Simulation summary

Task: estimate the r2SCAN result for Sr$_{2}$Pt$_{3}$Zn$_{4}$Sn (P$\bar{4}$m2).
Answer: ratio of absorption cross-section to particle volume for a small sphere suspended in water at wavelengths of 400 to 700 nm 20 μm²/μm³ and ratio of absorption cross-section to particle volume for a small sphere suspended in water at wavelengths of 700 to 1350 nm 5.6 μm²/μm³

Task: estimate the r2SCAN+rVV10 shifted to the HSE06 gap result for K$_{3}$Mg$_{2}$PaSe$_{6}$ (C2/m).
Answer: n(589 nm, E ⊥ ab) 2.28, n (E ∥ b, λ = 589 nm) 2.44 and RI at 589 nm (along a) 2.44

Q: What does r2SCAN give for MgNbTeO$_{6}$ (P$\bar{3}$1c)?
A: The magnetic moment at the Nb site is 0.16 Bohr magnetons, the magnetic moment at the Te site is 0.11 Bohr magnetons and the magnetic moment at the O site is 0.07 Bohr magnetons.

Q: What does r2SCAN give for the 193Ir nuclear gamma resonance (NGR) spectrum of LaIr$_{2}$Ga$_{2}$ (P4/nmm)?
A: The average isomer shift relative to Ir metal is 0.52 mm/s.

Q: What does r2SCAN give for Sc$_{5}$GaS$_{4}$ (I4/m)?
A: The mean Bader atomic volume of scandium is 11.0 Å3, the mean Bader atomic volume of gallium is 28.0 Å3 and the mean Bader atomic volume of sulfur is 25.2 Å3.

Q: What does r2SCAN give for V$_{6}$PdGe (Pm$\bar{3}$)?
A: The interband part of Im ε(ω) at a photon energy of 0.5 eV is 96, the interband part of Im ε(ω) at a photon energy of 0.75 eV is 58, the interband part of Im ε(ω) at a photon energy of 1 eV is 49, the interband part of Im ε(ω) at a photon energy of 1.25 eV is 53, the interband part of Im ε(ω) at a photon energy of 1.5 eV is 48 and the interband part of Im ε(ω) at a photon energy of 2 eV is 31.

Q: What does r2SCAN+U give for rubidium iron molybdate (RbFeMo$_{2}$O$_{8}$) (P$\bar{3}$)?
A: The electron eff. mass (ab plane) is 2.6 m₀.

Task: estimate the r2SCAN result for CaCu$_{8}$P$_{4}$ (I4/m).
Answer: bare conduction-electron plasma energy E$_{p}$ 3.52 eV, lowest of the three principal unscreened plasma energies 2.82 eV, first (lowest) plasmon energy 16.75 eV, solar absorptance at zero transmittance 53 %, T$_{lum}$ (film thickness 10 nm) 30 % and spectral width of the hyperbolic regime 0.00 eV

Task: estimate the r2SCAN shifted to the HSE06 gap + spin-orbit coupling result for TlBiBr$_{4}$ (C2/c).
Answer: long-wavelength refractive index 2.26, ion-clamped dielectric constant 5.10, real part of the complex refractive index at 589 nm 2.47, birefringence in the long-wavelength limit 0.107, birefringence at a wavelength of 589 nm 0.149 and lowest photon energy with direct absorption coefficient α$_{dir}$ ≥ 1 μm⁻¹ 2.72 eV

Task: estimate the r2SCAN result for Ni$_{3}$Pt$_{4}$In (Pmma).
Answer: occupation n_5p per In atom 2.4 and E$_{F}$-referenced center of mass of the occupied In 5p partial DOS -4.49 eV

Q: What does r2SCAN give for Mg$_{2}$Ni$_{3}$Rh (P6$_{3}$/mmc)?
A: The occupation n_3d per Ni atom is 8.9, the E$_{F}$-referenced center of mass of the occupied Ni 3d partial DOS is -2.02 eV, the occupation n_4d per Rh atom is 8.7 and the E$_{F}$-referenced center of mass of the occupied Rh 4d partial DOS is -2.90 eV.

Task: estimate the HSE06 result for Li$_{2}$CdGeBr$_{6}$ (R3).
Answer: calculated band gap E$_{g}$ 3.4 eV